First-principles data

Within DFT (r2SCAN), Ag2Zn2Ga3 (C2/m) is found to have a partial DOS of Ag 4d states at EF per eV and Ag atom of 0.056, a partial DOS of Zn 3d states at EF per eV and Zn atom of 0.008, a partial DOS of Ga 4s states at EF per eV and Ga atom of 0.077 and a partial DOS of Ga 4p states at EF per eV and Ga atom of 0.34.